Computed values

| crystal | symmetry | system | functional | remark | result |
|---|---|---|---|---|---|
| Y$_2$S$_2$Se | Immm | - | HSE03 | - | calculated band gap 2.58 eV |
| Ti6In2N | P4/mmm | - | PET-OMat-S (machine-learned potential) | - | elastic constant C44 64.58 GPa; Poisson's ratio (Hill average) 0.327; longitudinal speed of sound in a polycrystal 5.534 km/s; transverse speed of sound in a polycrystal 2.808 km/s; elastic Debye temperature 369.3 K |
| MgGeP2 | Cm | - | mBEEF | doubtful: it includes the strain energy of another functional's geometry | energy relative to the I-42d order 159.4 meV/atom |
| CsRbAu$_2$SSe | Amm2 | - | DFT-HSE06 | - | volume 38.7 Å³/atom |
| HfAg8 | I4/mmm | - | DFT-r2SCAN | - | volume 17.7 Å³/atom |
| InAl$_2$As$_2$Sb | Cm | - | DFT-r2SCAN | - | electron effective mass 0.10 m_e |
| HgNiC$_4$N$_4$S$_4$ | I$\bar{4}$ | - | MS-B86bl | doubtful: it includes the strain energy of another functional's geometry | formation energy 0.30 eV/atom |
| Mo$_3$Co$_2$NiSi$_3$ | P3m1 | +2% axial strain along [1$\bar{1}$00] at fixed cross-section | AM05 | - | density of states within about 0.2 eV of the Fermi level 0.623 states/eV per atom |
| PSe$_2$ | R$\bar{3}$m | - | HSE06+D3(BJ) | - | calculated band gap 0.00 eV |
| monoclinic cobalt monogermanide | - | - | DFT-PBEsol | - | formation energy -0.29 eV/atom |
| Ta$_2$MoSi$_2$C$_5$ | P3m1 | P3m1 ordered phase, 21% dissimilar pairs | DFT-r2SCAN | - | calculated band gap 0.00 eV |
| Ca2GeS4 | P21/m | -2.4% uniaxial strain along [001] | DFT-r2SCAN | - | volume 22.7 Å³/atom |